First-principles data

Q: What does MACE-MPA-0 (machine-learned potential) give for B3 In1 N4 [P3m1] (remark: doubtful: it relaxed to a cell whose proportions differ from the given one's by over 8%)?
A: The bulk modulus is 217 GPa.